Within DFT-PBEsol, Sr4B2O6BrCl (space group P3m1) is found to have a wavenumber of the lowest-lying optical phonon at the Brillouin zone centre (negative if imaginary) of 64.10 1/cm, a ⟨ε∞⟩ of 3.127, an orientationally averaged refractive index in the long-wavelength limit of 1.768 and a birefringence n∥ − n⊥ relative to the optic axis of -0.037. In2Al5As6Sb (space group #160) was studied in sX-LDA (remark: doubtful: the gap is so narrow that the bands may be crossed or inverted), where its calculated minimum direct energy gap equals 0.026 eV. Within DFT-HSE06, Ba3P2 (space group #164) (remark: doubtful) is found to have a calculated minimum direct energy gap of 0.847 eV. Within DFT (LDA), InGaSe2 (space group R3m) is found to have an atomic volume of 25.9 Å^3/atom. In2N (space group #141) was studied in DFT-r2SCAN, where its atomic volume equals 17.7 Å^3/atom. Within DFT-PBEsol, AlGeO3 (space group #162) is found to have an orientationally averaged refractive index in the long-wavelength limit of 1.894 and a birefringence n∥ − n⊥ relative to the optic axis of 0.107. InAl4SbAs4 (space group #44) (biaxial ε∥ = +1%, (001) plane) was studied in sX-LDA, where its calculated minimum direct energy gap equals 1.227 eV. Within PET-OMat-S (machine-learned potential), HfNb2O4 (space group I41/amd) is found to have a polycrystalline Poisson's ratio ν (Hill average) of 0.386, a vL (polycrystal) of 5.322 km s⁻¹, a S-wave velocity of the polycrystalline material of 2.298 km s⁻¹ and a Debye temperature ΘD from the average sound velocity of 341.5 K. Within DFT-r2SCAN, Zr2MoPd (space group #123) (remark: without LO-TO splitting) is found to have a maximum zone-center phonon frequency (no LO-TO splitting) of 231 1/cm. PdO2 (space group #205) was studied in DFT-PBEsol, where its electronic density of states near the Fermi level (within about 0.4 eV) equals 0.670 states/eV per atom. SnS (space group Pnma) (+2.4% uniaxial strain along [001], other dimensions held) was studied in CHGNet 0.3.0 (machine-learned potential) (remark: doubtful: it relaxed to a cell whose proportions differ from the given one's by over 8%), where its energy relative to the unstrained structure equals 1.950 meV per atom and its uniaxial stress (tension positive) equals 0.829 GPa. Be3HgS2Se2 (space group #42) was studied in DFT-HSE06, where its ΔEf equals -0.80 eV atom⁻¹. Within DFT-r2SCAN, Ru5Cu (space group #187) is found to have an ab-plane electron-phonon resistivity at 300 K of 10.23 μΩ·cm, a c-axis electron-phonon resistivity at 300 K of 21.67 μΩ·cm, an electron-phonon coupling parameter of 0.484 and an electron mean free path at 300 K of 5.587 nm. KLiMgTe2 (space group #119) was studied in DFT-r2SCAN, where its ΔEf equals -1.22 eV atom⁻¹. Within DFT (LDA), Ni4Sn5Ge3 (space group #215) (remark: doubtful) is found to have an electronic density of states near the Fermi level (within about 0.4 eV) of 0.356 states/eV per atom. Zn2ZrO4 (space group C2/m) was studied in DFT-PBEsol, where its me* equals 0.37 m_0. Within DFT-HSE06, RaMg2TeS2 (space group #71) (cell parameters taken from RaMg2SeS2) is found to have a calculated minimum direct energy gap of 2.156 eV. Within rev-vdW-DF2, TlBr2I (space group #12) is found to have a calculated energy band gap of 1.41 eV. ScZrCo2 (space group #65) was studied in PBEsol+DMFT, where its maximum long-time d-shell magnetic moment in the paramagnetic phase equals 0.404 μ_B, its largest unscreened (instantaneous) d-shell local moment equals 1.479 μ_B and its quasiparticle mass renormalisation equals 1.696. Na2AcYS4 (space group P2/m) was studied in DFT-PBEsol (remark: without LO-TO splitting), where its maximum zone-center phonon frequency (no LO-TO splitting) equals 269 1/cm. ZnBiBr (space group Cmcm) (on the lattice of ZnBiI) was studied in rVV10, where its wavenumber of the lowest-lying optical phonon at the Brillouin zone centre (negative if imaginary) equals 13.00 1/cm. TiCrRu6 (space group #123) was studied in PET-OMat-S (machine-learned potential), where its single-crystal elastic constant C44 equals 160.9 GPa, its ω_max(Γ) of the simulation cell equals 220.6 1/cm, its polycrystalline Poisson's ratio ν (Hill average) equals 0.300, its vL (polycrystal) equals 6.040 km s⁻¹, its S-wave velocity of the polycrystalline material equals 3.228 km s⁻¹ and its Debye temperature ΘD from the average sound velocity equals 447.0 K. Within DFT-r2SCAN, GeSi9 (space group #82) is found to have a ΔEf of 0.00 eV atom⁻¹. HfNbGe2 (space group #44) (cell parameters taken from HfMoGe2) was studied in r2SCAN+SOC, where its electronic density of states near the Fermi level (within about 0.2 eV) equals 0.854 states/eV per atom and its mean carrier speed at the Fermi energy equals 2.248 10⁵ m/s.